Simulation summary

| Compound | Symmetry | System | Method | Remark | Result |
|---|---|---|---|---|---|
| Al4MnZnSe8 | P-4 | at T = 600 K | r²SCAN+rVV10 | - | percentage ratio of third-order to harmonic forces under classical thermal sampling 25; percentage contribution of four-phonon processes to the scattering of heat-carrying phonons 14; Wigner coherence term as a percentage of total κL 5 |
| Sn2KCl5 | I4/mcm | - | r²SCAN+rVV10 | without LO-TO splitting | highest Γ-point phonon frequency 254 1/cm |
| Y7LaO12 | C2/c | - | DFT-r2SCAN | - | average phonon frequency of the La atoms 143 1/cm; average phonon frequency of the Y atoms 197 1/cm; average phonon frequency of the O atoms 391 1/cm |
| ZnIn3AsSe4 | P1 | - | r²SCAN+rVV10 | - | Zn–As nearest-neighbor distance 2.45 angstrom; Zn–Se nearest-neighbor distance 2.46 angstrom; In–As nearest-neighbor distance 2.60 angstrom; In–Se nearest-neighbor distance 2.60 angstrom |